Compound  Case  Method  Remark  Shortest N–H bond length [angstrom]  max. N-H bond distance [angstrom]  d(N–Si) [angstrom]  H···N distance of the donated hydrogen bond [angstrom]  H···Br distance of the donated hydrogen bond [angstrom]
β-Si3N4(0001) surface with 6.0 NH2 and 6.0 NH groups per nm²  surface N atom (bonded to 3 H and Si; donating an H bond to Br, donating an H bond to N; level with the adsorbate-free surface's top heavy atom) beside reacted HBr (split into Br (with no bond to the surface) and H (on N)), coverage = 0.67/nm2  r2SCAN+rVV10  other products may be lower  1.02  1.07  1.82  1.80  2.08